With DFT (r2SCAN), we obtain for an ordered alloy with As on 1 of 16 W sites in W (Im-3m) (neutral W15As cell of symmetry Pm-3m, in tension along [100], other stresses relaxed) a distance between the W-W neighbours that the load stretches most (at 12.5% tensile strain) of 3.597 Å, a distance between the W-W neighbours that the load stretches most (at 14.2% tensile strain) of 3.642 Å, a distance between the W-W neighbours that the load stretches most (at 15% tensile strain) of 3.671 Å, a distance between the W-W neighbours that the load stretches most (at 16.2% tensile strain) of 3.696 Å and a distance between the W-W neighbours that the load stretches most (at 17.5% tensile strain) of 3.724 Å.